DFT results

r²SCAN with spin–orbit coupling gives TaKCs2Po4 (I-42m) a valence-band spin-splitting energy of 4 meV, a spin-splitting parameter α of the valence band of 0.16 eV Å, a SOC-induced conduction-band spin splitting of 5 meV and a spin-splitting coefficient α for conduction electrons of 0.18 eV Å.
r²SCAN with spin–orbit coupling gives TaTlNa2O4 (I-42m) a valence-band spin-splitting energy of 4 meV, a SOC-induced conduction-band spin splitting of 84 meV and a spin-splitting coefficient α for conduction electrons of 0.51 eV Å.
r²SCAN with spin–orbit coupling predicts that Zr3Ba2O8 (C2/m) has a valence-band spin-splitting energy of 0.00 meV, a spin-splitting parameter α of the valence band of 0.00 eV Å, a SOC-induced conduction-band spin splitting of 0.00 meV and a spin-splitting coefficient α for conduction electrons of 0.00 eV Å.
r²SCAN with spin–orbit coupling gives NaBe2BO3F2 (C2) a valence-band spin-splitting energy of 0.00 meV and a SOC-induced conduction-band spin splitting of 0.00 meV.
r²SCAN with spin–orbit coupling predicts that Al2K2Sb3 (P21/c) has a valence-band spin-splitting energy of 0.00 meV, a spin-splitting parameter α of the valence band of 0.00 eV Å, a SOC-induced conduction-band spin splitting of 0.00 meV and a spin-splitting coefficient α for conduction electrons of 0.00 eV Å.
r²SCAN with spin–orbit coupling gives C12H12ClCuN4O4S4 (P-1) a valence-band spin-splitting energy of 0.00 meV, a spin-splitting parameter α of the valence band of 0.00 eV Å, a SOC-induced conduction-band spin splitting of 0.00 meV and a spin-splitting coefficient α for conduction electrons of 0.00 eV Å.
r²SCAN with spin–orbit coupling predicts that Tl2B2S5 (Cmcm) has a valence-band spin-splitting energy of 0.00 meV, a spin-splitting parameter α of the valence band of 0.00 eV Å, a SOC-induced conduction-band spin splitting of 0.00 meV and a spin-splitting coefficient α for conduction electrons of 0.00 eV Å.
r²SCAN with spin–orbit coupling gives orthorhombic Bi5O7I a valence-band spin-splitting energy of 0.00 meV, a spin-splitting parameter α of the valence band of 0.00 eV Å, a SOC-induced conduction-band spin splitting of 0.00 meV and a spin-splitting coefficient α for conduction electrons of 0.00 eV Å.
r²SCAN with spin–orbit coupling predicts that Cd3O2 (Cc) has a valence-band spin-splitting energy of 3 meV and a SOC-induced conduction-band spin splitting of 13 meV.
r²SCAN with spin–orbit coupling gives RbNaAg2Se2 (P-3m1) a valence-band spin-splitting energy of 0.00 meV, a spin-splitting parameter α of the valence band of 0.00 eV Å, a SOC-induced conduction-band spin splitting of 0.00 meV and a spin-splitting coefficient α for conduction electrons of 0.00 eV Å.
r²SCAN with spin–orbit coupling gives KHfF5 (Immm) a valence-band spin-splitting energy of 0.00 meV, a spin-splitting parameter α of the valence band of 0.00 eV Å, a SOC-induced conduction-band spin splitting of 0.00 meV and a spin-splitting coefficient α for conduction electrons of 0.00 eV Å.
r²SCAN with spin–orbit coupling predicts that C12H13B2N (P-1) has a valence-band spin-splitting energy of 0.00 meV, a spin-splitting parameter α of the valence band of 0.00 eV Å, a SOC-induced conduction-band spin splitting of 0.00 meV and a spin-splitting coefficient α for conduction electrons of 0.00 eV Å.
r²SCAN with spin–orbit coupling predicts that AgOCN (P21/m) has a valence-band spin-splitting energy of 0.00 meV, a spin-splitting parameter α of the valence band of 0.00 eV Å, a SOC-induced conduction-band spin splitting of 0.00 meV and a spin-splitting coefficient α for conduction electrons of 0.00 eV Å.
r²SCAN with spin–orbit coupling predicts that LaCO (C2/m) has a valence-band spin-splitting energy of 0.00 meV, a spin-splitting parameter α of the valence band of 0.00 eV Å, a SOC-induced conduction-band spin splitting of 0.00 meV and a spin-splitting coefficient α for conduction electrons of 0.00 eV Å.
r²SCAN with spin–orbit coupling gives TlFrI2 (R-3m) a valence-band spin-splitting energy of 0.00 meV, a spin-splitting parameter α of the valence band of 0.00 eV Å, a SOC-induced conduction-band spin splitting of 0.00 meV and a spin-splitting coefficient α for conduction electrons of 0.00 eV Å.
r²SCAN with spin–orbit coupling predicts that FrRbAu4P2 (I-4m2) has a valence-band spin-splitting energy of 0.00 meV, a spin-splitting parameter α of the valence band of 0.07 eV Å, a SOC-induced conduction-band spin splitting of 1 meV and a spin-splitting coefficient α for conduction electrons of 0.10 eV Å.
r²SCAN with spin–orbit coupling gives Cl5F (Cm) a valence-band spin-splitting energy of 0.00 meV and a SOC-induced conduction-band spin splitting of 0.00 meV.
r²SCAN with spin–orbit coupling gives C8H9N3S (P21) a valence-band spin-splitting energy of 0.00 meV and a SOC-induced conduction-band spin splitting of 1 meV.
r²SCAN with spin–orbit coupling predicts that C18H17NO (P-1) has a valence-band spin-splitting energy of 0.00 meV, a spin-splitting parameter α of the valence band of 0.00 eV Å, a SOC-induced conduction-band spin splitting of 0.00 meV and a spin-splitting coefficient α for conduction electrons of 0.00 eV Å.
r²SCAN with spin–orbit coupling predicts that Co4Cu3YO12 (Im-3) has a valence-band spin-splitting energy of 0.00 meV, a spin-splitting parameter α of the valence band of 0.00 eV Å, a spin-orbit split-off energy of the conduction band of 0.038 eV, a SOC-induced conduction-band spin splitting of 0.00 meV and a spin-splitting coefficient α for conduction electrons of 0.00 eV Å.
r²SCAN with spin–orbit coupling predicts that PdTeSe3 (P-1) has a valence-band spin-splitting energy of 0.00 meV, a spin-splitting parameter α of the valence band of 0.00 eV Å, a SOC-induced conduction-band spin splitting of 0.00 meV and a spin-splitting coefficient α for conduction electrons of 0.00 eV Å.
r²SCAN with spin–orbit coupling gives BaY6Si3B6O24F2 (P3m1) a valence-band spin-splitting energy of 0.00 meV and a SOC-induced conduction-band spin splitting of 0.00 meV.
r²SCAN with spin–orbit coupling gives Ti2Pt2SnGe (Pm) a valence-band spin-splitting energy of 0.00 meV and a SOC-induced conduction-band spin splitting of 0.00 meV.
r²SCAN with spin–orbit coupling predicts that Sr3Te2S (P-3m1) has a valence-band spin-splitting energy of 0.00 meV, a spin-splitting parameter α of the valence band of 0.00 eV Å, a SOC-induced conduction-band spin splitting of 0.00 meV and a spin-splitting coefficient α for conduction electrons of 0.00 eV Å.